Relaxed structures from a DFT study of Si3Ge (P-4m2) with Pb on 12.5% of the Ge sites (1.5×10²¹ cm⁻³); ordered alloy, periodic array of neutral dopants, at the undoped r2SCAN lattice

They can include metastable forms, forms that only their symmetry keeps from distorting, and reference structures, such as a clean host or a free molecule. Many lattices were held, and may come from another functional.

A doped cell (Ge7PbSi24), relaxed in r2SCAN on the undoped crystal's lattice:
{"group": "I-42m", "cell": {"a": 10.99, "c": 10.985}, "sites": [["Ge", "2b", 0, 0, 0.5], ["Ge", "4c", 0, 0.5, 0], ["Ge", "8i", 0.2476, 0.2476, 0.4998], ["Pb", "2a", 0, 0, 0], ["Si", "8i", 0.1237, 0.1237, 0.6274], ["Si", "8i", 0.1341, 0.1341, 0.137], ["Si", "16j", 0.0003, 0.2524, 0.2526], ["Si", "16j", 0.1234, 0.3751, 0.8736]]}
